When Ru* on Ru(0001) in the presence of 15.7 preadsorbed Si* per nm² (in-plane cell area 1.02 nm²) is calculated with optB88-vdW//rev-vdW-DF2 (remark: the same calculation in rev-vdW-DF2 missed its lab check on clean surfaces; the layer is metastable), the ΔEf (reference: Ru(s)) is 0.39 eV and the change in adsorption energy relative to the clean surface (positive = weaker binding) is -0.87 eV.